1. tetragonal Ti-Pt-Au compound Ti₂Pt₉Au [P4/mmm]: r2SCAN L* value 84, CIELAB a* -1, colour coordinate b* -2, chroma in the CIE L*a*b* colour space 2
2. orthorhombic Mg-Rh-Ga compound Mg₅Rh₆Ga [Immm]: r2SCAN L* value 77, CIELAB a* 3, colour coordinate b* 2, chroma in the CIE L*a*b* colour space 4
3. monoclinic La-Ir-Ag compound La₂IrAg [P2₁/m]: r2SCAN L* value 76, CIELAB a* -1, colour coordinate b* -2, chroma in the CIE L*a*b* colour space 3
4. tetragonal Co-Ni-Cu compound CoNi₂Cu [P4/mmm]: r2SCAN L* value 85, CIELAB a* 1, colour coordinate b* 6, chroma in the CIE L*a*b* colour space 6
5. tetragonal lanthanum copper arsenide LaCu₄As₃ [P4/mmm]: r2SCAN L* value 71, CIELAB a* 4, colour coordinate b* 5, chroma in the CIE L*a*b* colour space 6
6. orthorhombic vanadium chromium boride VCrB [Pnma]: r2SCAN L* value 79, CIELAB a* 2, colour coordinate b* 0.00, chroma in the CIE L*a*b* colour space 2
7. hexagonal francium iridium oxide FrIrO₃ [P6₃/mmc]: r2SCAN L* value 47, CIELAB a* 10, colour coordinate b* -10, chroma in the CIE L*a*b* colour space 15
8. hexagonal ordered Mg₀.₇Zn₀.₃ [P6₃mc]: r2SCAN L* value 93, CIELAB a* 0.00, colour coordinate b* 0.00, chroma in the CIE L*a*b* colour space 1
9. tetragonal W-Rh-Ir compound W₂RhIr₉ [P4/mmm]: r2SCAN L* value 86, CIELAB a* 0.00, colour coordinate b* 2, chroma in the CIE L*a*b* colour space 2
10. hexagonal ordered Mg₁.₅Cd₁.₅Rh [P6̄2m]: r2SCAN L* value 83, CIELAB a* 1, colour coordinate b* 6, chroma in the CIE L*a*b* colour space 6
11. Mg₂Tb Laves phase: r2SCAN L* value 75, CIELAB a* 5, colour coordinate b* -5, chroma in the CIE L*a*b* colour space 7
12. tetragonal copper magnesium oxide CuMg₄O₅ [I4/mmm]: r2SCAN+U L* value 34, CIELAB a* 0.00, colour coordinate b* 2, chroma in the CIE L*a*b* colour space 2